First-principles data

[DFT (PBE)] B2 LaMg, -2% biaxial strain in the (001) plane: lowest optical phonon frequency at Γ (imaginary shown as negative) = 198.3 1/cm
[DFT (r2SCAN)] Ge₃C (space group R3m, No. 160): D(E) averaged from about 0.2 eV below to about 0.2 eV above EF = 0.120 states/eV per atom
[PET-OMat-S (machine-learned potential)] Al₉NbTa₂ (space group Fmmm, No. 69), +0.8% uniaxial strain along [001]: energy relative to the unstrained structure = 0.771 meV/atom, σ (uniaxial, tension positive) = 1.975 GPa
[DFT (PBE)] AlScP₂ (space group P3m1, No. 156): CBM effective mass = 0.80 mₑ